Computed values

With HSE, we obtain for chalcopyrite magnesium germanium phosphide a calculated Eg (direct) of 2.124 eV. Measurements on MgGeP2 (sphalerite, F-43m) find a band gap of 2.0 eV.